compound  system  theory  average anion displacement relative to the cations [Å]  path-averaged effective charge of an anion [e]
vacancy-compensated Ca-doped Pca2₁ ZrO2, Ca on 3.12% of cation sites and vacancies on 1.56% of O sites  (111) film at 0% biaxial strain, one quasi-random Zr31CaO63 cell, uniform polarization reversal through the tetragonal structure  r2SCAN+rVV10  0.531  -1.98
polar orthorhombic (Pca21) HfO2 with Fe on 12.5% of the cation sites and compensating vacancies on 3.12% of the O sites  stress-free, one quasi-random Hf28Fe4O62 cell, uniform polarization reversal through the tetragonal structure  r2SCAN+rVV10  0.480  -1.94